Calculated properties

Calculations on the dissociation of Si3H8* into SiH3SiHSiH3* and H* on the Si-terminated (112) surface of tetragonal WSi2 precovered with 9.6 Si/nm² (A = 1.24 nm²) with optB88-vdW//rev-vdW-DF2 (remark: the same calculation in rev-vdW-DF2 missed its lab check on clean surfaces' barriers; the surface itself rearranges) yield a reverse activation barrier from the separately adsorbed products of 1.00 eV.
Calculations on the dissociation step N2H4(ad) → 2 NH2(ad) on Ir(111) initially covered with 3.1 × 10¹⁴ acac per cm² (1.61 nm² cell, acac: acetylacetonate) with rev-vdW-DF2 (remark: this method missed its lab check on clean surfaces' barriers; the layer rearranges into a lower form than its reference; the layer has a lower arrangement that the search missed; the search may have missed a lower arrangement of the layer) yield a reverse activation barrier from the separately adsorbed products of 0.35 eV.
With optB88-vdW//rev-vdW-DF2, we obtain for NiCl2* dissociation to NiCl* and Cl* on the Al/Ni-terminated NiAl(110) surface with 22.4 preadsorbed Ni atoms per nm² (A = 0.94 nm²) (remark: the same calculation in rev-vdW-DF2 missed its lab check on clean surfaces' barriers; the surface itself rearranges; the layer rearranges into a higher form than its reference, and a lower one may exist; an adsorbed state may be short-lived; the layer rearranges into a lower form than its reference; the saddle has no imaginary mode on a rigid slab; the program warned about an electronic state; the saddle is mainly another motion than the bond's breaking) a reverse activation barrier from the separately adsorbed products of 0.63 eV.
Calculations on the dissociation of adsorbed H2 into 2 H adatoms on Mo(321) with (CH3)3CN preadsorbed at 3.0 nm⁻² (A = 1.67 nm²) with optB88-vdW//rev-vdW-DF2 (remark: the same calculation in rev-vdW-DF2 missed its lab check on clean surfaces' barriers; the layer has a lower arrangement that the search missed; the layer rearranges into a higher form than its reference, and a lower one may exist; the search may have missed a lower arrangement of the layer) yield a reverse activation barrier from the separately adsorbed products of 1.55 eV and an energy of the transition state relative to the gas-phase reactant of -0.14 eV.